formula, space group, functional, computed lowest direct band gap minus fundamental band gap from the optimally tuned hybrid [eV]
CuIn₃Se₅, No. 1, "an optimally tuned hybrid (PBE-based, with a spin-orbit correction)", 0.00